PET-MAD run on SrZnSb2 in P4/nmm, (102) surface finished: transition-state energy for splitting NH3 by a learned potential, which relaxed the structures = 0.29 eV, adsorption energy of whole NH3 by a learned potential, which relaxed the structures = -0.83 eV, energy of NH3's fragments side by side by a learned potential, which relaxed the structures = -0.19 eV
PET-MAD run on LaNi3Zn2(10-10) slab in #191 finished: transition-state energy for splitting NH3 by a learned potential, which relaxed the structures = -0.42 eV, adsorption energy of whole NH3 by a learned potential, which relaxed the structures = -0.77 eV, energy of NH3's fragments side by side by a learned potential, which relaxed the structures = -2.42 eV
PET-MAD run on HfNiP(012) slab in #62 finished: transition-state energy for splitting NH3 by a learned potential, which relaxed the structures = -0.93 eV, adsorption energy of whole NH3 by a learned potential, which relaxed the structures = -1.57 eV, energy of NH3's fragments side by side by a learned potential, which relaxed the structures = -2.27 eV
PET-MAD run on Al4BaGe2La3(001) slab in #38 finished: transition-state energy for splitting NH3 by a learned potential, which relaxed the structures = -0.11 eV, adsorption energy of whole NH3 by a learned potential, which relaxed the structures = -0.86 eV, energy of NH3's fragments side by side by a learned potential, which relaxed the structures = -1.51 eV
PET-MAD run on BCNiTm(001) slab in #129 finished: transition-state energy for splitting NH3 by a learned potential, which relaxed the structures = -0.08 eV, adsorption energy of whole NH3 by a learned potential, which relaxed the structures = -0.77 eV, energy of NH3's fragments side by side by a learned potential, which relaxed the structures = -0.28 eV
PET-MAD run on BaCoN(110) slab in #63 finished: transition-state energy for splitting NH3 by a learned potential, which relaxed the structures = -0.07 eV, adsorption energy of whole NH3 by a learned potential, which relaxed the structures = -0.68 eV, energy of NH3's fragments side by side by a learned potential, which relaxed the structures = -0.46 eV
PET-MAD run on La2Ni2Zn(011) slab in #71 finished: transition-state energy for splitting NH3 by a learned potential, which relaxed the structures = -0.35 eV, adsorption energy of whole NH3 by a learned potential, which relaxed the structures = -0.69 eV, energy of NH3's fragments side by side by a learned potential, which relaxed the structures = -1.94 eV